With DFT (r2SCAN), we obtain for K2TaSbO6 (space group P4/mmm) a computed smallest direct gap of 2.059 eV.

With DFT (PBEsol), we obtain for barium strontium gallium arsenide (BaSrGa2As2) (space group Pm) a mean distance from the Ga site to its 3 nearest neighbours of 2.653 Å.

Calculations on In2CS (space group P3m1) ((0001)-plane biaxial strain: -1%) with DFT (PBEsol) yield a strain normal to the (0001) plane of 0.481 %.

With rev-vdW-DF2, we obtain for yttrium gallium aluminum nitride (YGaAl4N6) (space group Cm) ((001)-plane biaxial strain: +0.5%) a mean electron mass of 0.30 electron masses.